When rhombohedral MgCs2C2O6 (space group R-3m) is calculated with GGA-PBEsol (remark: doubtful: it relaxed to a cell whose proportions differ from the given one's by over 8%), the lowest optical-branch frequency at the BZ center (negative for an imaginary mode) is 52.08 cm-1.

We ran AM05 on AgInSn2 (space group P4/mmm) (+2.25% shear strain between [100] and [001]) and found that its lowest optical-branch frequency at the BZ center (negative for an imaginary mode) is 38.19 cm-1.

We ran HSE06 hybrid DFT on orthorhombic Sn5Cu (space group Cmmm) (on the lattice of AgSn5) (remark: doubtful: it relaxed to a cell whose proportions differ from the given one's by over 8%) and found that its lowest optical-branch frequency at the BZ center (negative for an imaginary mode) is -52.37 cm-1.

We ran HSE06 hybrid DFT on trigonal SnGa2Ni2 (space group P-3m1) and found that its lowest optical-branch frequency at the BZ center (negative for an imaginary mode) is 97.68 cm-1.

When monoclinic SnInAu (space group P2/m) is calculated with PET-MAD-S 1.6 (machine-learned potential), the lowest optical-branch frequency at the BZ center (negative for an imaginary mode) is 28.70 cm-1.

When Ba2ZnAl (space group R3m) is calculated with GGA-PBEsol, the lowest optical-branch frequency at the BZ center (negative for an imaginary mode) is 42.13 cm-1, the e-ph resistivity at 300 K (I ∥ ab) is 118.9 μΩ·cm, the phonon-induced electrical resistivity in the c direction at 300 K is 179.1 μΩ·cm, the λ is 0.716 and the mean free path of electrons at 300 K is 2.325 nm.

When tetragonal ZnCuAgGeTe4 (space group I-4) (+1.5% biaxial strain in the (001) plane, other dimensions held) is calculated with r2SCAN meta-GGA, the lowest optical-branch frequency at the BZ center (negative for an imaginary mode) is 44.20 cm-1.

We ran GGA-PBEsol on triclinic ordered Ta0.5Nb0.5WMo4 (space group P-1) (+2.4% biaxial strain in the (100) plane) and found that its lowest optical-branch frequency at the BZ center (negative for an imaginary mode) is 116.7 cm-1.

When cubic barium aluminum tantalate (space group Fm-3m) is calculated with r2SCAN+D3(BJ)-ATM, the lowest optical-branch frequency at the BZ center (negative for an imaginary mode) is 142.2 cm-1, the orientationally averaged electronic relative permittivity ε_r,∞ is 4.317, the polarization-averaged long-wavelength refractive index is 2.078 and the extraordinary minus ordinary refractive index is 0.000.

When trigonal ordered GaP0.75As0.25 (space group P3m1) (-1% biaxial strain in the (11-20) plane) is calculated with r2SCAN meta-GGA, the lowest optical-branch frequency at the BZ center (negative for an imaginary mode) is 57.98 cm-1.

We ran BEEF-vdW on cubic ordered CsSr0.5Ca0.5H3 (space group Fm-3m) and found that its lowest optical-branch frequency at the BZ center (negative for an imaginary mode) is 54.70 cm-1.

We ran r2SCAN meta-GGA on beta-tricalcium dinitride and found that its lowest optical-branch frequency at the BZ center (negative for an imaginary mode) is 148.4 cm-1, its directionally averaged lattice thermal conductivity κ_L at 300 K is 7.418 W/mK, its κ_lat ⊥ c at 300 K is 7.029 W/mK, its κ_ph ∥ c at 300 K is 8.197 W/mK and its lattice thermal conductivity (κ_xx + κ_yy + κ_zz)/3 at 300 K with one isotope per element is 7.498 W/mK.

We ran r2SCAN meta-GGA on trigonal Ti2TaSiC4 (space group P3m1) (-0.8% uniaxial strain along [0001]) and found that its lowest optical-branch frequency at the BZ center (negative for an imaginary mode) is 82.76 cm-1.

We ran MACE-MPA-0 (machine-learned potential) on triclinic HgAg2GeS2TeSe (space group P1) (on the lattice of Ag2HgSnS2TeSe) and found that its lowest optical-branch frequency at the BZ center (negative for an imaginary mode) is 18.20 cm-1.

We ran optB88-vdW on tetragonal Ru2HfB2 (space group I4/mmm) and found that its lowest optical-branch frequency at the BZ center (negative for an imaginary mode) is 117.1 cm-1.

When hexagonal hafnium(IV) telluride (space group P63mc) (-1% biaxial strain in the (0001) plane) is calculated with r2SCAN+rVV10, the lowest optical-branch frequency at the BZ center (negative for an imaginary mode) is 16.32 cm-1.